## amorphous Er0.6Si0.4O1.7 in contact with GaN
r2SCAN with hybrid band edges results
remark: a learned potential made the glass; 4f levels left out
valence-band offset ΔEv (barrier for holes from the semiconductor into the insulator): 1.055 eV

## InP/CdxMg1−xS (x = 0.625) heterojunction grown on InP(110)
HSE06+SOC results
remark: this method failed a lab check: barrier for electrons
conduction band offset of the second layer with respect to the first layer: 0.085 eV

## Cmc2_1 Si2N2O(110)/Fdd2 Ag2O3(010) interface
r2SCAN+rVV10 results
work of separation: 3.02 J m-2
shortest film–substrate distance: 1.25 angstrom
interface dipole potential step ΔV: -0.24 eV

## V(110) on AlF3(10−10) (rhombohedral trifluoride structure)
r2SCAN+rVV10 results
remark: the interface didn't stay intact
equilibrium interfacial distance d0: 1.36 angstrom

## interface between Ru3Ga and amorphous ZrO2
r2SCAN with HSE06 band edges results
remark: a learned potential made the glass; doubtful
p-type Schottky barrier: 3.563 eV

## interface between crystalline TaTi and amorphous HfSiO4, interfacial oxygen 2 nm⁻²
r2SCAN meta-GGA results
remark: a learned potential made the glass; this method failed its lab check
effective metal work function: 4.071 eV

## interface between crystalline Ta3Ru and amorphous ZrO2, interfacial oxygen 7 nm⁻²
r2SCAN meta-GGA results
remark: a learned potential made the glass; this method failed its lab check
effective metal work function: 4.181 eV

## VH2/AlN(0001) stack
r2SCAN meta-GGA results
interface energy E_int: 1.25 J m-2